Calculated properties

[HSE06-D3(BJ)//r2SCAN+rVV10] otherwise hydrogen-terminated Si(110) surface, reaction SiCl4(g) → SiCl3* + Cl* (dissociative adsorption) at two bonded surface atoms (bare Si and bare Si), in-plane supercell area 1.25 nm² (remark: not checked against measurements): adsorption energy of the reactant before it reacts (negative values mean binding) = -0.52 eV, energy of the product relative to the separated reactants = -2.47 eV
[ωB97M-V//r2SCAN+rVV10] hydroxylated α-cristobalite SiO₂(101) with 4.9 single silanols per nm², reaction O-WF5* + H2O2 → O-WF4(OOH)* + HF (co-reactant's ligand exchange; following O-H* + WF6 → O-WF5* + HF; the grafted W is bonded to one O of the surface), in-plane supercell area 1.63 nm² (remark: not checked against measurements): adsorption energy of the reactant before it reacts (negative values mean binding) = -0.68 eV, ΔE_rxn from the separated reactants to the separated products = 0.41 eV, energy of reaction from isolated reactants to isolated products, at the best site identified = 0.08 eV, ΔE_rxn from the separated reactants to the adsorbed products, prior to desorption = 0.30 eV, energy of desorption of the gaseous product = 0.12 eV